{"compound": "2×1-reconstructed clean Ge(001)", "system": "neutral Te atom on Ge's site, cell cross-section 1.28 nm² parallel to the surface", "method": "r2SCAN+rVV10", "remark": "includes a rearrangement of the surface; the dopant has lost some of that site's bonds", "average length of the Te–host bonds in the fourth atomic layer, directly beneath a dimer row [angstrom]": 2.67}